Computed values

1. ordered WSe1.25Te0.75 (P1): HSE06@PBE calculated maximum gap around the Fermi energy 1.333 eV, calculated highest occupied to lowest unoccupied eigenvalue gap 1.333 eV
2. C2SiTi (P63mc), neutral carbon interstitial (C_{i}), supercell size: 32 atoms, reference: pure elements: DFT (PBE) formation enthalpy 1.6 eV
3. (100)-oriented CK surface (Immm), 4.7 Å thick: DFT (PBEsol) electron affinity (EA) 0.8 eV
4. N2TiV (P4/mmm): DFT (PBEsol) cell volume per atom 9 A^3/atom
5. NbBiCl (P3m1): DFT (PBE) calculated band-gap energy 0.0 eV
6. ordered Zn0.5Cd0.5S (P-4m2): DFT-LDA (remark: doubtful: it includes the strain energy of another functional's geometry) mixing energy relative to CdS and ZnS in the F-43m structure 15.40 meV/atom
7. Pt2GeSi (Pmn21), (100) surface, 7.2 Å film: DFT-LDA surface formation energy 1.7 J m-2
8. ordered Hf0.5Zr0.5S2 (P2/m), free-standing 2D crystal, 1-layer-thick film: optB88-vdW calculated band-gap energy 1.1 eV